Computed values

We ran B3LYP-D4/C-PCM with 12 explicit outer waters on the [Ce(HO2)(O2)(H2O)5]⁺ cation in water (roughly capped square antiprismatic, singlet, ligand bound by 3 O and 1 OH, protonated at coordinated O; ligand, in any protonation state: peroxide) and found that its average Ce–O bond distance to the ligand is 2.236 Å, its mean bond length from Ce to the ligand's OH is 2.551 Å, its average Ce–OH₂ bond length is 2.543 Å, its number of solute–H···OH₂ hydrogen bonds to the outer waters is 11 and its total number of HBs accepted from the outer solvating waters is 7.